When the GaAl3PAs3 (11-20) surface (R3m) (d_slab = 8.0 Å) is calculated with PBE, the electron affinity (EA) is 4.16 eV. When the (001) surface of monoclinic GaAlO3 (C2/m) (16.7 Å film) is calculated with PBE, the electron affinity (EA) is 4.85 eV. When the (100) surface of lanthanum lutetium oxide (LaLuO3) (Pnma) (d_slab = 8.8 Å) is calculated with LDA, the electron affinity (EA) is 2.49 eV. We ran HSE06@PBE on the (11-20) surface of InAl3N4 (P3m1) (6.4 Å film) and found that its electron affinity (EA) is 3.64 eV. We ran PBE+D3 on the (100) surface of Mg3Zn2O5 (C2/m) (8.7 Å film) and found that its electron affinity (EA) is 4.10 eV. When the α-tin (001) surface (Fd-3m) (9.8 Å layer with hydrogen surface passivation) is calculated with PBEsol, the electron affinity (EA) is 4.19 eV. We ran PBEsol on the vacancy-ordered double perovskite cesium hexabromoplatinate (110) surface (d_slab = 7.5 Å) and found that its electron affinity (EA) is 4.78 eV. When a sheet of Sn2Ge2Se5S3 is calculated with PBE+D3+SOC (remark: doubtful), the electron affinity (EA) is 5.53 eV.